Calculated properties

| Formula | Symmetry | Case | Functional | Remark | Formation energy from the elements [eV/atom] |
|---|---|---|---|---|---|
| GeSbF5 | P1 | - | rev-vdW-DF2 | - | -2.2 |
| FeIr4Zn2Sn | P4/mmm | - | MACE-MPA-0 (machine-learned potential) | doubtful: it relaxed to a cell whose proportions differ from the given one's by over 8% | -0.1 |
| BaHfAs2O8 | C2/m | - | MACE-MPA-0 (machine-learned potential) | - | -2.4 |
| NbPtSe2Te2 | P-3m1 | - | HSE06 hybrid DFT | doubtful: it includes the strain energy of another functional's geometry | -0.5 |
| RbSeO4 | P-1 | - | DFT (PBEsol) | - | -1.0 |
| GeSSe | P2 | - | SOGGA | doubtful: it includes the strain energy of another functional's geometry | -0.2 |
| Ga2SSe2 | Immm | - | r2SCAN meta-GGA | - | -0.4 |
| Hf3STe5 | P3m1 | - | HSE06+D3(BJ) | doubtful: it includes the strain energy of another functional's geometry | -1.1 |
| LaTaN2O | Fmmm | started as Fmmm | AM05 | - | -2.2 |
| CaFePtSi2 | I-4m2 | - | DFT (PBEsol) | - | -0.8 |
| Cd3SnMgSe5 | R3m | - | DFT (PBEsol) | - | -0.6 |
| Sc4GeSe3 | P2/c | - | DFT (PBEsol) | - | -1.5 |
| Sc2Ir3Pb2 | R3m | - | optB88-vdW | doubtful: it includes the strain energy of another functional's geometry | -0.3 |
| Lu2O2Cl5 | Cmmm | - | HSE06 hybrid DFT | doubtful: it includes the strain energy of another functional's geometry | -1.4 |
| PdAg2Cu3Sn6 | P3m1 | - | r2SCAN meta-GGA | - | 0.0 |
| In6Ag2Ga | P-3m1 | - | SOGGA | - | 0.0 |
| Cu2AuGaSe4 | I-42m | - | r2SCAN meta-GGA | - | -0.3 |
| Ca2HgO3 | Immm | - | MACE-MPA-0 (machine-learned potential) | - | -2.2 |
| cadmium orthogermanate | I4/mmm | - | vdW-DF-C09 | - | -1.3 |
| CdSc2HfO6 | P-6m2 | - | SevenNet-0 (machine-learned potential) | - | -2.8 |
| Ca2Ag2Ni7Au | Pm | - | r2SCAN meta-GGA | - | -0.1 |
| Ti2CoAu | P4/mmm | - | r2SCAN+rVV10 | - | -0.4 |
| cobalt phosphosulfide | Pmn21 | - | mBEEF | doubtful: it includes the strain energy of another functional's geometry | -0.6 |
| Sr4Mg5La | P4/mmm | - | SOGGA | - | 0.0 |